compound & system & functional & remark & total electron impact ionisation cross-section at 12 eV [Å²] & total electron impact ionisation cross-section at 15 eV [Å²] & total electron impact ionisation cross-section at 20 eV [Å²] & total electron impact ionisation cross-section at 30 eV [Å²] & total electron impact ionisation cross-section at 50 eV [Å²] & total electron impact ionisation cross-section at 70 eV [Å²] \\
\hline
gaseous AlH2(vinyl) & name: dihydrido(vinyl)aluminium & binary-encounter-Bethe (BEB) theory on Hartree-Fock orbitals with an ωB97M-V threshold & not checked against measurements & 0.360 & 1.57 & 3.70 & 6.53 & 8.48 & 8.68 \\
gaseous Ta(O)H(OiPr)2 & name: hydridodiisopropoxooxotantalum & binary-encounter-Bethe (BEB) theory on Hartree-Fock orbitals with an ωB97M-V threshold & not checked against measurements; Hartree-Fock's electronic state may differ from DFT's & 0.312 & 1.79 & 6.65 & 14.4 & 21.4 & 23.4 \\
gaseous SiCl2 & name: silicon dichloride & binary-encounter-Bethe (BEB) theory on Hartree-Fock orbitals with an ωB97M-V threshold & not checked against measurements & 0.354 & 1.41 & 3.81 & 6.85 & 9.06 & 9.32 \\
gaseous AlH2(OMe) & name: dihydrido(methoxo)aluminium & binary-encounter-Bethe (BEB) theory on Hartree-Fock orbitals with an ωB97M-V threshold & not checked against measurements & 0.207 & 1.06 & 2.86 & 5.48 & 7.52 & 7.93 \\